## C$_{10}$H$_8$MnN$_6$O$_4$S$_2$ (P$\bar{1}$, no. 2)
r²SCAN+SOC results
orbital moments (spins along [1 −0.38 −0.52], Mn): -0.003 μB
orbital moments (spins along [0.07 1 −0.48], Mn): -0.001 μB

## AgPdV$_2$S$_4$ (P$\bar{3}$m1, no. 164)
r²SCAN+SOC results
orbital moments (spins along [0.50 1 0.11], V): -0.004 μB

## Y$_3$ScFe$_8$ (R3m, no. 160)
r²SCAN+SOC results
orbital moments (spins along c, Sc): -0.001 μB

## Sc$_2$FePd$_9$ (P4/mmm, no. 123)
r²SCAN+SOC results
orbital moments (spins along c, Fe): 0.060 μB
orbital moments (spins along a, Fe): 0.058 μB

## Mn$_2$BiTe (P$\bar{6}$m2, no. 187)
r²SCAN+SOC results
orbital moments (spins along c, Bi): 0.108 μB
orbital moments (spins along a, Mn): 0.063 μB
orbital moments (spins along a, Bi): 0.102 μB

## SrMn$_2$Cl$_6$ (P$\bar{3}$1m, no. 162)
r²SCAN+SOC results
orbital moments (spins along c, Mn): 0.004 μB
orbital moments (spins along [1 −1 0], Mn): 0.004 μB

## FeZn$_2$ (Cmcm, no. 63)
r²SCAN+SOC results
orbital moments (spins along b, Fe): 0.053 μB
orbital moments (spins along a, Fe): 0.057 μB

## Ni$_4$Rh$_3$Cu (I4/mmm, no. 139)
r²SCAN+SOC results
orbital moments (spins along c, Cu): 0.005 μB

## NbMn$_2$Pt$_9$ (P4/mmm, no. 123)
r²SCAN+SOC results
orbital moments (spins along c, Mn): 0.024 μB
orbital moments (spins along a, Mn): 0.025 μB

## Ni$_3$Rh$_2$ (Immm, no. 71)
r²SCAN+SOC results
orbital moments (spins along b, Rh): 0.069 μB
orbital moments (spins along c, Rh): 0.068 μB

## FeNi$_3$ (P$\bar{6}$m2, no. 187)
r²SCAN+SOC results
orbital moments (spins along c, Fe): 0.057 μB
orbital moments (spins along a, Fe): 0.048 μB

## CsGdTe2 (R-3m)
r²SCAN+SOC results
orbital moments (spins along [0.29 0.57 1], Gd): 0.022 μB